When Pt diffusion by exchange with a vacancy in niobium monocarbide (Fm-3m, cubic) (substitutional on the C site, paired with V_C) is calculated with PBEsol on r2SCAN geometries (remark: not checked against measurements; the ideal crystal is unstable in this method; activation energies built on it missed their lab check), the migration barrier (in all three dimensions) is 3.06 eV and the top of the highest hop in which the guest moves (above the lowest guest-vacancy pair) is 2.59 eV. We ran PBEsol on r2SCAN geometries on migration of the Nb interstitial in Ti2AlC (P63/mmc, hexagonal) (remark: not checked against measurements) and found that its migration barrier (within the (001) plane) is 0.52 eV, its solution energy at the highest saddle (against bulk Nb) is 2.65 eV, its energy of the true interstitial above the lowest form, where it takes a host atom's site is 0.23 eV and its migration barrier as a true interstitial, never resting on a host atom's site is 0.86 eV. We ran hybrid DFT (HSE06) on migration of the Cl interstitial in cubic yttria (path: the lowest for long-range travel, charge +1) (remark: not checked against measurements) and found that its migration barrier is 1.63 eV. When migration of the Ca interstitial in rhombohedral LAO (R-3c, rhombohedral) (path: the lowest for long-range travel along one line, charge +2) is calculated with DFT-PBEsol (remark: an unconfirmed saddle; not checked against measurements), the migration barrier is 1.38 eV. When migration of the Be interstitial in zircon-type hafnium orthosilicate (path: the lowest for long-range travel along one line, charge +2) is calculated with DFT (r2SCAN) (remark: not checked against measurements), the migration barrier is 0.36 eV, the migration volume (positive if pressure raises the barrier) is 0.6 Å³, the slope of the migration barrier with tensile biaxial strain in the (001) plane is -29 meV/%, the slope of the migration barrier with tensile strain under uniaxial stress along [100] (minimum over orientations) is -19 meV/% and the slope of the migration barrier with tensile strain under uniaxial stress along [100] (maximum over orientations) is -9 meV/%. When Zn migration by the interstitial mechanism in MoP (P-6m2) is calculated with optB86b-vdW on r2SCAN geometries (remark: not checked against measurements), the migration barrier (in all three dimensions) is 1.55 eV and the solution energy at the highest saddle (against bulk Zn) is 6.09 eV. When Ru migration by the interstitial mechanism in TiSi2 (Cmcm) (axes a < c < b) is calculated with DFT (r2SCAN) (remark: not checked against measurements), the migration barrier (along [100]) is 3.34 eV, the upper bound on the migration barrier (within the (010) plane) is 3.49 eV, the upper bound on the migration barrier (in all three dimensions) is 4.71 eV and the solution energy at the highest saddle (against bulk Ru) is 4.13 eV. When Li migration by the interstitial mechanism in wurtzite BeO (P63mc) (path: the lowest for long-range travel within one plane, charge +1) is calculated with hybrid DFT (HSE06) (remark: not checked against measurements), the migration barrier is 1.35 eV, the migration volume (positive if pressure raises the barrier) is 3.8 Å³, the slope of the migration barrier with tensile biaxial strain in the (001) plane is 47 meV/% and the slope of the migration barrier with tensile strain under uniaxial stress along [100] is 18 meV/%.